Computed values

Ba3AgSbO6 [R-3c]
functional: DFT-r2SCAN
ωLO,max: 590 cm-1